Task: estimate the DFT-r2SCAN result for intermetallic BaAg2 (P6/mmm).
Answer: density of states within about 0.4 eV of the Fermi level 0.423 states/eV per atom

Task: estimate the mBEEF result for intermetallic CaInPd2 (P4/mmm).
Answer: density of states within about 0.4 eV of the Fermi level 0.337 states/eV per atom and energy of mixing from CaPd and InPd in the Pm-3m structure -42.86 meV/atom

Q: What does DFT-r2SCAN give for intermetallic MoCo5RhGa (Pmmm) (remark: doubtful)?
A: The density of states within about 0.4 eV of the Fermi level is 0.940 states/eV per atom, the spin polarisation near the Fermi level is -45.99 %, the highest zone-centre vibration of the computed cell is 261.9 cm⁻¹ and the largest spin moment on one atom is 1.454 μB.

Task: estimate the optPBE-vdW result for intermetallic Pt4Ag (C2/m).
Answer: density of states within about 0.4 eV of the Fermi level 1.269 states/eV per atom

Q: What does DFT-r2SCAN give for intermetallic DyTi2Co2 (Fmmm) (remark: doubtful: the cell isn't fully relaxed)?
A: The density of states within about 0.4 eV of the Fermi level is 1.317 states/eV per atom, the spin polarisation near the Fermi level is -43.18 % and the largest spin moment on one atom is 4.864 μB.

Q: What does DFT-PBEsol give for Ta2NbC3 (Amm2)?
A: The density of states within about 0.4 eV of the Fermi level is 0.740 states/eV per atom and the highest zone-centre vibration of the computed cell is 560.2 cm⁻¹.

Task: estimate the DFT (LDA) result for IrSn2 (Fm-3m).
Answer: density of states within about 0.4 eV of the Fermi level 0.432 states/eV per atom

Q: What does HSE06+D3(BJ) give for HfSn3S6Te2 (P3m1)?
A: The density of states within about 0.4 eV of the Fermi level is 0.125 states/eV per atom.